Compound  Space group  System  Theory  Remark  Result
protolytic elimination of HF from IrF6 + PH3 to form Ir(PH2)F5 in the gas phase  -  -  ωB97M-V//ωB97X-D3(BJ)  this method missed its lab check on activation energies; strong spin-orbit coupling is left out  relative enthalpy of the transition state at 298 K, quartet path, step 1/2, versus separated reactants -49.5 kJ/mol
F-terminated m-HfO2(-111) (18.3 F nm⁻²)  -  N atom (bonded to 2 C and Ta; N-C 1.45 to 1.46 Å, N-Ta 1.94 Å; one of 2 alike) of intact adsorbed Ta(NMe2)5, coverage 0.76 per nm²  r²SCAN on r²SCAN+rVV10 geometries  the surface is metastable, as it has a lower form; a bond of the surface opens  ground-state Bader charge of N -1.24 e; final-state partial charge on N from Bader analysis, including the charge of the core hole -1.18 e; Bader electron gain ΔN of the adsorbate in response to core ionization (overestimates the transferred charge) 0.09
amorphous InGaZnO4  -  reaction In-O + NH3 → In-NH2 + H-O of one molecule with one In-O bond, at one 2.09 Å bond picked for a low transition state, with the attacked In bonded to 5 O, and the leaving O to 1 Zn and 2 In at angles of 93° and 132° to the bond  PBE0-D3(BJ) on r²SCAN+rVV10 geometries  not checked against measurements; a learned potential made the glass; other bonds change too; the search is unsure in glasses with a metal; includes a lasting rearrangement of the glass  pre-reaction complex (PRC) formation energy from the free gas molecule and the empty glass host -0.17 eV
amorphous GeSe  -  reaction Ge-Se + H2O → Ge-OH + H-Se of one molecule with one Ge-Se bond, at one 2.43 Å bond picked for a low transition state, with the attacked Ge bonded to 2 Se and 2 Ge, and the leaving Se to 2 Ge at an angle of 94° to the bond  rev-vdW-DF2 on r²SCAN+rVV10 geometries  not checked against measurements; a learned potential made the glass  pre-reaction complex (PRC) formation energy from the free gas molecule and the empty glass host -0.14 eV
NbC  Fm-3m  Au on C's site  optB86b-vdW on r²SCAN geometries  not checked against measurements  Au impurity formation energy, referenced to bulk Au and diamond 4.29 eV
GaAs:Hg (F-43m, [Hg] = 1.4×10²¹ cm⁻³, 6.25% of the Ga sublattice)  -  periodic array of neutral dopants, at the undoped r2SCAN lattice, no spin-orbit coupling  r2SCAN  not checked against measurements  doping shift ΔEv of the lowest-energy component of the split VB edge -0.787 eV; spectral weight of the lowest VBM-derived level 10 %; change in energy with doping of the next-to-lowest level arising from valence band edge splitting 0.228 eV; spectral weight of the second-lowest VBM-derived level 87 %
Si-doped wurtzite AlN with Si on 6.25% of cation sites and charge-compensating vacancies on 2.08% of cation sites  -  (0001) film at -1% biaxial strain, one quasi-random Al44Si3N48 cell, uniform polarization reversal through the layered hexagonal structure  r2SCAN  not checked against measurements  switching barrier Eb 484.1 meV per formula unit; energy offset of the reversed-polarization state from the starting state, without dopant migration -0.3 meV per formula unit; spontaneous polarisation along c, taken as half the switched charge 141.1 μC cm⁻²
aqueous oxidation of the Ge-Ge bond of Ge(OGeH3)2(GeH3)-GeH3 (a cluster model of germanium under its native oxide) by HO2⁻  -  3 further explicit waters, etchant at 1 mol/L, multistep oxidation  ωB97M-V/SMD//B3LYP-D4  this method missed its lab check; ωB97M-V's barriers for Ge and SiGe are far above those from measured etch rates  ΔE‡_elec(gas) contribution to ΔG‡ (25 °C) -85.5 kJ/mol; implicit solvation contribution to the free energy barrier at 25 °C 95.4 kJ/mol; contribution of the zero-point energy change to the free energy of activation at 25 °C 6.1 kJ/mol; ΔH‡_thermal (25 °C, excl. ZPE) -0.4 kJ/mol; ΔG‡ − ΔH‡ at 25 °C (entropic term, −TΔS‡) 58.9 kJ/mol
(101)-oriented alpha-cristobalite SiO2 with 4.9 Q3 Si-OH surface sites per nm²  -  band of the symmetric Zr-C stretch of CH bonded to two C and Zr (mixed with the skeletal bend at Zr bonded to five C, two N and O; one mode per cell) at the reacting site after the step O-SiMe3* + ZrCp(NMe2)3 → O-Zr(C5H5)(NMe2)2* + SiMe3(NMe2) (earlier: SiMe3(NMe2) binds at O-H and loses NMe2 as HNMe2), 1.6 nm² cell  rev-vdW-DF2  such values missed their lab check in r2SCAN+rVV10; the product may have lower forms; less sure, as it couples to atoms that were held  harmonic vibrational frequency 319 cm⁻¹
solid Fe(C12H12) (C12H12 has SMILES c1c[cH-]c(CCc2ccc[cH-]2)c1)  -  molecular crystal, space group Pbca, 8 formula units per primitive cell  r²SCAN+rVV10//rev-vdW-DF2  the same calculation in rev-vdW-DF2 missed its lab check on differences between like compounds  sublimation energy at 0 K without ZPE 98.1 kJ/mol; ΔH_sub(298 K) estimated as ΔE_static − 2RT 93.2 kJ/mol
HF-mediated Ge–O bond scission in the GeO model cluster Ge(OH)-OGeOH in water  -  3 further explicit waters, etchant at 1 mol/L, associative path  ωB97M-V/SMD//B3LYP-D4  this method missed its lab check; no saddle was found, so a constrained structure stands in for it  ΔG_TS1 vs. isolated reactants (Ge–F bond making plus 2 H transfers, T = 25 °C) 26.8 kJ/mol; Gibbs energy of the fourth transition state relative to the separated reactants (Ge-O forms and Ge-O breaks, 25 °C) -9.3 kJ/mol
wurtzite GaN  P63mc  Li on Ga's site next to Mn on Ga's site, charge +1, spin 1/2, about Cs symmetry, nucleus: Ga with 4 N at 1.92 to 1.96 Å, 6.12 Å from the atom with the most spin, mean of 2 alike  HSE06  the ground state is unsure; may not be the lowest state of this charge; may be spin-contaminated  e²qQ/h for ⁶⁹Ga 15.4 MHz; electric field gradient asymmetry parameter 0.35; spin density integrated over the atom's Voronoi cell 0.006 electrons; spin-up minus spin-down s occupation in the atom's PAW sphere 0.005 electrons; p-projected spin magnetization within the atom's PAW sphere 0.011 electrons; d contribution to the site's PAW-sphere spin magnetisation -0.008 electrons